Simulation summary

Calculations on Ho6Ni2Ga in Immm with DFT-PBE yield a formation energy per atom of -0.38 eV atom⁻¹. Calculations on orthorhombic Pd1 Pt1 Si2 in Pmc21, #26 with DFT-PBEsol (remark: doubtful: it includes the strain energy of another functional's geometry) yield a formation energy per atom of -0.66 eV atom⁻¹. Calculations on rhombohedral Hf1 Nb1 O6 Pb2 in R3m, #160 with DFT-PBEsol yield a formation energy per atom of -2.35 eV atom⁻¹. With DFT (LDA), we obtain for rhombohedral Al1 Bi1 O6 Sc2 in R3, #146 (remark: doubtful: it includes the strain energy of another functional's geometry) a formation energy per atom of -3.00 eV atom⁻¹. With DFT-PBE, we obtain for tetragonal La2 O6 V1 Zn1 in P4/mmm, #123 (remark: doubtful: it includes the strain energy of another functional's geometry) a formation energy per atom of -2.74 eV atom⁻¹. Calculations on tetragonal S3 W1 in P4/nmm, #129 with PBE+D3(BJ) yield a formation energy per atom of -0.11 eV atom⁻¹. Calculations on rhombohedral S1 Zr3 in R-3c, #167 with DFT-PBE yield a formation energy per atom of -0.78 eV atom⁻¹. With rev-vdW-DF2, we obtain for rhombohedral Al1 Cl12 K4 Ta1 in R-3m, #166 (remark: doubtful: it includes the strain energy of another functional's geometry) a formation energy per atom of -1.86 eV atom⁻¹. Calculations on monoclinic Hf1 Mo1 Se4 in P2/m, #10 with PBE+D3(BJ) yield a formation energy per atom of -0.82 eV atom⁻¹. Calculations on trigonal As5 K3 O9 in P31m, #157 with DFT (LDA) (remark: doubtful: it includes the strain energy of another functional's geometry) yield a formation energy per atom of -1.49 eV atom⁻¹. Calculations on hexagonal Ag1 Ca1 In10 in P6/mmm, #191 with DFT-PBE yield a formation energy per atom of 0.08 eV atom⁻¹. Calculations on Ta2VSi6 in C222 with DFT-PBE yield a formation energy per atom of -0.46 eV atom⁻¹. With DFT-PBEsol, we obtain for Al5AsSb4 in Imm2 (remark: doubtful: it includes the strain energy of another functional's geometry) a formation energy per atom of -0.14 eV atom⁻¹. Calculations on tetragonal N5 Sc4 Y1 in I4/m, #87 with DFT (r2SCAN) yield a formation energy per atom of -2.11 eV atom⁻¹. Calculations on Na4SiCO6 in C2 with WC yield a formation energy per atom of -1.95 eV atom⁻¹. Calculations on trigonal S4 Se2 Ta1 Ti2 in P-3m1, #164 with DFT (LDA) (remark: doubtful: it includes the strain energy of another functional's geometry) yield a formation energy per atom of -1.27 eV atom⁻¹.